{"compound": "Au2 Cu1 Te4 V1", "space_group": "P4̄2m, No. 111", "system": "temperature: 600, bands: hse06, carriers: holes, doping: 19", "method": "perturbation theory (r2SCAN)", "ε_∞ used in AMSET": 11.0}
{"compound": "Ge13 S3 Te10", "space_group": "R3, No. 146", "system": "temperature: 300, bands: hse06, carriers: holes, doping: 19", "method": "perturbation theory (r2SCAN)", "ε_∞ used in AMSET": 29.4}
{"compound": "As1 In1 Na1 Sb3", "space_group": "Pnma, No. 62", "system": "temperature: 600, bands: hse06, carriers: electrons, doping: 19", "method": "perturbation theory (r2SCAN)", "ε_∞ used in AMSET": 12.4}
{"compound": "MgCdSb2", "space_group": "P212121", "system": "temperature: 300, bands: hse06, carriers: electrons, doping: 19", "method": "perturbation theory (r2SCAN)", "ε_∞ used in AMSET": 15.8}
{"compound": "Cd2SbAs", "space_group": "Pca21", "system": "temperature: 600, bands: hse06, carriers: electrons, doping: 19", "method": "perturbation theory (r2SCAN)", "ε_∞ used in AMSET": 19.4}
{"compound": "Ba1 N2 Zr1", "space_group": "P4/nmm, No. 129", "system": "temperature: 300, bands: hse06, carriers: electrons, doping: 19", "method": "perturbation theory (r2SCAN)", "ε_∞ used in AMSET": 6.8}
{"compound": "Ag2 Si1 Te4 Zn1", "space_group": "I4̄, No. 82", "system": "temperature: 900, bands: hse06, carriers: holes, doping: 19", "method": "perturbation theory (r2SCAN)", "ε_∞ used in AMSET": 9.2}
{"compound": "LiCu2TaTe4", "space_group": "P-42m", "system": "temperature: 600, bands: hse06, carriers: holes, doping: 19", "method": "perturbation theory (r2SCAN)", "ε_∞ used in AMSET": 7.0}
{"compound": "MgSb2Te4", "space_group": "R-3m", "system": "temperature: 300, bands: hse06, carriers: electrons, doping: 19", "method": "perturbation theory (r2SCAN)", "ε_∞ used in AMSET": 17.3}
{"compound": "Al1 In1 Na2 Sn4", "space_group": "Cc, No. 9", "system": "temperature: 900, bands: hse06, carriers: electrons, doping: 19", "method": "perturbation theory (r2SCAN)", "ε_∞ used in AMSET": 19.9}
{"compound": "Cu3 Ga3 Hg2 Si4 Te16", "space_group": "P4̄, No. 81", "system": "temperature: 600, bands: hse06, carriers: electrons, doping: 19", "method": "perturbation theory (r2SCAN)", "ε_∞ used in AMSET": 10.4}
{"compound": "Ga2Te3", "space_group": "Cc", "system": "temperature: 600, bands: hse06, carriers: holes, doping: 19", "method": "perturbation theory (r2SCAN)", "ε_∞ used in AMSET": 9.9}
{"compound": "perovskite barium zirconium sulfide", "space_group": "Pnma, No. 62", "method": "perturbation theory (r2SCAN)", "ε_∞ used in AMSET": 8.3}
{"compound": "Ga2 P2 Sr1", "space_group": "P2/m, No. 10", "system": "temperature: 900, bands: hse06, carriers: holes, doping: 19", "method": "perturbation theory (r2SCAN)", "ε_∞ used in AMSET": 10.3}
{"compound": "LiAg3Ni2O6", "space_group": "C2/m", "system": "temperature: 600, bands: hse06, carriers: electrons, doping: 19", "method": "perturbation theory (r2SCAN+U)", "ε_∞ used in AMSET": 12.4}
{"compound": "As1 Cs1 Pb1", "space_group": "P6₃mc, No. 186", "method": "perturbation theory (r2SCAN)", "ε_∞ used in AMSET": 10.1}
{"compound": "Sb2 Zn1", "space_group": "P4₁2₁2, No. 92", "system": "temperature: 600, bands: hse06, carriers: holes, doping: 19", "method": "perturbation theory (r2SCAN)", "ε_∞ used in AMSET": 12.9}
{"compound": "tin monosulfide", "space_group": "P2₁3, No. 198", "system": "temperature: 300, bands: hse06, carriers: holes, doping: 19", "method": "perturbation theory (r2SCAN)", "ε_∞ used in AMSET": 9.5}
{"compound": "Rb1 Sb3 Sn3", "space_group": "Cmc2₁, No. 36", "method": "perturbation theory (r2SCAN)", "ε_∞ used in AMSET": 11.5}
{"compound": "CsGaP2", "space_group": "P21", "system": "temperature: 900, bands: hse06, carriers: electrons, doping: 19", "method": "perturbation theory (r2SCAN)", "ε_∞ used in AMSET": 6.6}
{"compound": "rhombohedral GeSe", "space_group": "R3m", "system": "temperature: 300, bands: hse06, carriers: holes, doping: 19", "method": "perturbation theory (r2SCAN)", "ε_∞ used in AMSET": 24.9}
{"compound": "ordered GeAs₁.₅P₀.₅", "space_group": "Pmm2, No. 25", "system": "temperature: 900, bands: hse06, carriers: holes, doping: 19", "method": "perturbation theory (r2SCAN)", "ε_∞ used in AMSET": 12.3}
{"compound": "Pb4 Se5 Sr1", "space_group": "R3̄m, No. 166", "method": "perturbation theory (r2SCAN)", "ε_∞ used in AMSET": 11.8}
{"compound": "α-titanium nitride bromide", "space_group": "Pmmn, No. 59", "system": "temperature: 300, bands: hse06, carriers: electrons, doping: 19", "method": "perturbation theory (r2SCAN)", "ε_∞ used in AMSET": 7.8}
{"compound": "Ca1 Te2 Tl2", "space_group": "R3̄m, No. 166", "system": "temperature: 600, bands: hse06, carriers: holes, doping: 19", "method": "perturbation theory (r2SCAN)", "ε_∞ used in AMSET": 9.2}
{"compound": "orthorhombic ruthenium ditelluride", "system": "temperature: 900, bands: hse06, carriers: electrons, doping: 19", "method": "perturbation theory (r2SCAN)", "ε_∞ used in AMSET": 17.7}
{"compound": "BaGe2As2", "space_group": "P42mc", "system": "temperature: 900, bands: hse06, carriers: holes, doping: 19", "method": "perturbation theory (r2SCAN)", "ε_∞ used in AMSET": 12.4}
{"compound": "trigonal GST124", "system": "temperature: 600, bands: hse06, carriers: holes, doping: 19", "method": "perturbation theory (r2SCAN)", "ε_∞ used in AMSET": 42.8}
{"compound": "As1 Cd1 Sb1 Zn1", "space_group": "P2₁/c, No. 14", "method": "perturbation theory (r2SCAN)", "ε_∞ used in AMSET": 20.2}
{"compound": "bismuth telluride", "space_group": "P3̄m1, No. 164", "system": "temperature: 600, bands: hse06, carriers: holes, doping: 19", "method": "perturbation theory (r2SCAN)", "ε_∞ used in AMSET": 19.9}
{"compound": "Ba1 Te3 Th1", "space_group": "Pnma, No. 62", "system": "temperature: 900, bands: hse06, carriers: holes, doping: 19", "method": "perturbation theory (r2SCAN)", "ε_∞ used in AMSET": 7.5}
{"compound": "Ca1 Te3 Tl4", "space_group": "I4/mcm, No. 140", "system": "temperature: 300, bands: hse06, carriers: holes, doping: 19", "method": "perturbation theory (r2SCAN)", "ε_∞ used in AMSET": 15.1}